Crystal; Symmetry; System; Functional; Remark; Result
Ca₂SCl₂; R-3m; 2D sheet, 2L; r²SCAN+D3(BJ); -; calculated smallest valence-to-conduction band gap at the same k-point 4.691 eV
MoCoNi₂Si₅(010) surface; Imm2; film 5.7 angstroms in thickness; HSE; -; work function φ 4.72 eV
Ba2SrTi3O9; Cmm2; neutral O vacancy (site 2 of 4), 30-atom cell, from the pure elements; GGA-PBEsol; -; energy of formation 5.33 eV
W₄S₆TeSe; Pm; -; rev-vdW-DF2; -; "G_VRH 39.28 GPa; Hill Young's modulus EH 94.92 GPa; highest Γ-point phonon frequency of the simulation cell 414.9 cm^-1; formation energy referenced to the P2/m phases of W₂S₃Se and W₂S₃Te 2.578 meV atom⁻¹; Hill-averaged Poisson ratio 0.208; reciprocal of the direction-averaged inverse hole effective mass 0.829 mₑ"
Ti2GaC MAX phase; P63/mmc; -; WC; -; N(E) within ~0.4 eV of EF 0.393 states/eV per atom
wolframite-type MgMoO4; P2/c; Pd substituting for Mo, 1 in 4; SCAN+rVV10; -; calculated ε(lowest unoccupied) − ε(highest occupied) 0.870 eV
rhombohedral double perovskite Ba₂BiTaO₆; -; substitutional palladium on the tantalum site, 1 out of 4; r²SCAN-L; -; calculated ε(lowest unoccupied) − ε(highest occupied) 0.000 eV
Ru17PbB18; R3m; -; r²SCAN; -; "cell parameter a 8.736 Å; lattice parameter c 16.97 Å"
TaRu₃B; Pm-3m; substitutional niobium on the tantalum site, 1 out of 8; r²SCAN; -; "cell parameter a 4.043 Å; average distance from the dopant site to its 12 nearest neighbors 2.863 Å; change in cell volume per atom 0.058 %"
ordered BaSn₀.₅Ge₀.₅(010) surface; Amm2; film 10.3 angstroms in thickness; r²SCAN; -; "mean NN distance 3.059 Å; separation of the film's two opposite outermost atomic planes 8.292 Å; shortest interatomic distance 2.755 Å"
Hf₂CN₄(10-11) surface; P-3m1; film 8.5 angstroms in thickness; r²SCAN+D3(BJ)-ATM; -; electron affinity 2.60 eV
BaPb₄Te₂S₃; Imm2; -; HSE; -; mean atomic volume 31.1 A^3/atom
Cd₃SnTe₄; I-42m; neutral cadmium vacancy (site 2 of 2), 32-atom host supercell, chemical potentials taken from the elemental phases; GGA-PBEsol; doubtful; energy of formation 0.64 eV
YRuIrSi₂; I-4m2; neutral ruthenium vacancy, 25-atom host supercell, chemical potentials taken from the elemental phases; MACE-MPA-0 (machine-learned potential); -; energy of formation 2.05 eV
SrPdSb; -; (11-20) film, about 9 Å thick (on the ordered crystal's own axes), with P for the outermost Sb; GGA-PBEsol; -; "mean NN distance 2.607 Å; geometric thickness (center to center of the outermost atoms) 6.392 Å; distance from a substituent to the closest unsubstituted atom of the slab 2.293 Å"
CdGa₄Sb₄S(11-20) surface; R3m; film 8.6 angstroms in thickness; MS0; -; calculated bandgap 0.99 eV